Computed values

O vacancy with 2 N in place of 2 O beside it near the interface of amorphous HfO2 on amorphous In3GaZn2O8, 0.5 Å deep in a-In3GaZn2O8, measured from interface 1 by TASK (remark: one site in one model; shallow levels aren't counted; involves a charge at which two N have bonded as N2 or its anion; the defect moves or rebonds away from this site) => most stable defect charge state with the Fermi energy at the amorphous In3GaZn2O8 valence-band edge 6 e
N_O near the a-Al2O3/a-In3GaZn2O8 interface, interface 1, depth 0.2 Å into a-Al2O3, 3 aluminum neighbors by r2SCAN (remark: one site in one model; shallow levels aren't counted) => most stable defect charge state with the Fermi energy at the amorphous In3GaZn2O8 valence-band edge 2 e, equilibrium defect charge in the n-type limit, EF = EC of amorphous In3GaZn2O8 -1 e